Computed values

r²SCAN predicts that carbon in an interstitial position complexed with nitrogen at a substitutional site in Si (charge state -1, C1 symmetry) has an average N–Si bond length (3 bonds of the defect N, 64-site supercell, single k-point) of 1.772 Å, an average C–Si bond length (4 bonds of the defect C, 64-site supercell, single k-point) of 1.984 Å and a net spin magnetic moment of 0 μ_B.